{"formula": "hexafluoroacetylacetone (enol) adsorbed on bare TiN(100)", "case": "molecular adsorbate, areal density 0.86 nm⁻²", "xc": "r2SCAN+rVV10 in VASP", "remark": "this method missed its lab check; at best metastable, as a reacted form is lower in r2SCAN+rVV10", "adsorption energy E_ads (negative = exothermic) [eV]": -3.38}
{"formula": "monoclinic Ga₂O₃", "case": "La_Ga, charge-neutral, on the Ga(oct) sublattice", "xc": "HSE06 (partly with r2SCAN force constants) + T-matrix", "remark": "not checked against measurements", "ν_res for phonon scattering [THz]": 1.5}
{"formula": "reaction Rh(EtCp)(CO)2(g) + 16 H2O(g) → Rh(s) + 9 CO2(g) + 41/2 H2(g)", "xc": "ωB97M-V with measured sublimation enthalpies", "remark": "this method missed its lab check", "reaction enthalpy ΔH at T = 298 K [eV]": 5.68}
{"formula": "TS structure for the gas-phase reaction between HfI₄ and Si(OH)₂(OSiH₃)₂ forming Hf(OSi(OH)(OSiH₃)₂)I3 with loss of HI", "case": "singlet path; second reactant: a molecular model of a geminal silanol; surface modeled: silica", "xc": "ωB97X-D3(BJ)", "remark": "another of the model's groups binds in the highest saddle, which may lie too low", "absolute frequency of the imaginary mode [cm^-1]": 700, "Hf–O bond length (additional bond between the reactants) [Å]": 2.31, "order of the additional hafnium-oxygen bond between the two reacting species from Mayer analysis": 0.32, "sum of Hirshfeld atomic charges Σq over the fragment from reactant 1 [e]": 0.06}
{"formula": "gas-phase reaction CH2F2 → CH2F + F", "xc": "PBE0-D3(BJ)", "C-L bond length in the reactant (L = leaving ligand, bound through F) [Å]": 1.352, "Σ(Wiberg-Mayer bond orders) to the leaving ligand": 0.90, "relaxed force constant of the breaking bond [N/m]": 547, "q_Bader(leaving ligand) in the reactant [e]": -0.66, "vertical bond dissociation energy, electronic energy only [kJ/mol]": 518}
{"formula": "gaseous InH3(NMe3)", "case": "name: trihydrido(trimethylamine)indium", "xc": "PBE0-D3(BJ)//ωB97X-D3(BJ)", "remark": "not checked against measurements; the ion is at best metastable; a dipole-bound anion wouldn't show in this basis", "adiabatic EA (anion relaxes to weakly associated fragments) [eV]": -0.14}
{"formula": "dissociation of adsorbed MoOBr into MoBr* and O* on Si-terminated t-MoSi₂(112) (tetragonal)", "xc": "rev-vdW-DF2", "remark": "this method missed its lab check", "forward activation barrier from the adsorbed reactant [eV]": 1.01}
{"formula": "amorphous indium-zinc oxide (1:1 In:Zn)", "case": "O vacancy (charge +1; the missing O was bonded to 2 In and 2 Zn; nearest metals Zn at 1.9 Å, In at 2.0 Å, In at 2.1 Å, Zn at 2.3 Å and Zn at 3.1 Å)", "xc": "HSE06 on r2SCAN geometries", "remark": "not checked against measurements; a learned potential made the glass; it may ionize in a larger cell; this form is never the stable one in HSE06", "standard deviation of the full EPR spectrum due to In, Ga and H hyperfine splittings [mT]": 137.1, "standard deviation of the full EPR spectrum due to In, Ga and H hyperfine splittings excluding the largest-contributing nucleus [mT]": 50.1, "spin participation ratio (as a fraction of a cell of about 160 atoms)": 0.087}
{"formula": "2H-MoS2", "sg": "P63/mmc", "case": "Au on Mo's site", "xc": "r2SCAN+rVV10 with HSE06 band edges", "remark": "spin-orbit coupling matters here, and is left out; less sure for a partly filled d or f shell", "trap level Et − Ev (+/0) [eV]": 0.12, "donor ionization energy (+/0) [eV]": 1.35, "acceptor ionization energy (0/-) [eV]": 0.78, "trap depth Ec − Et (0/-) [eV]": 0.70}
{"formula": "amorphous Si₃N₄ with 4.3×10¹⁴ cm⁻² NH₂ and 4.3×10¹⁴ cm⁻² NH", "case": "reaction N-H* + Hf(NMe2)4 → N-Hf(NMe2)3* + HNMe2 (Hf(NMe2)4 = tetrakis(dimethylamido)hafnium) at a full inhibitor layer of benzotriazole (bound by benzotriazole + NH2* → C6H4N3* + NH3; 3.4 per nm²), surface cell area 1.16 nm², p = 10 Pa", "xc": "transition-state theory on ωB97M-V//r2SCAN+rVV10", "remark": "not checked against measurements; from a constrained structure, not a true saddle; its edge-sharing tetrahedra may be unusually reactive; one patch of a glass that a learned potential made; the final products' energy is unknown; the slab has a lower form; with estimated vibrations", "log10 of the net rate per site in s⁻¹ at 150 °C, for this reaction in the absence of competing ones": -42.2, "log10 of the net rate per site in s⁻¹ at 250 °C, for this reaction in the absence of competing ones": -35.4, "log10 of the net rate per site in s⁻¹ at 350 °C, for this reaction in the absence of competing ones": -30.8}
{"formula": "the reaction CH3C(N)NC(CH2)CH2O* → CH3C(N)NC(CH2)CH2* + O* on Cu(111)", "xc": "optB88-vdW//rev-vdW-DF2", "remark": "the same calculation in rev-vdW-DF2 missed its lab check", "forward activation barrier from the adsorbed reactant [eV]": 0.95}
{"formula": "amorphous In-Ga-Zn oxide (In:Ga:Zn = 1:3:2)", "case": "O atom (bonded to 2 In and 1 Ga; 1.90 Å from the defect) at an O vacancy (charge +2; the missing O was bonded to 2 In, 1 Ga and 1 Zn; nearest metals Ga at 2.1 Å, In at 2.3 Å, Zn at 2.5 Å, In at 2.7 Å and Ga at 3.6 Å)", "xc": "LAK on r2SCAN geometries", "remark": "such values missed their lab check; a learned potential made the glass; includes a lasting rearrangement of the glass", "¹⁷O quadrupole coupling C_Q (eQV_zz/h) [MHz]": 4.61}